Calculated properties

According to r2SCAN, Al8ZrY3 (R3m, No. 160) has an electronic density of states at the Fermi level N(E_F) of 0.37 per eV per atom.